We ran r2SCAN+rVV10 on CoNiTe3 (space group P2/m) and found that its volume is 21.9 Å³ per atom.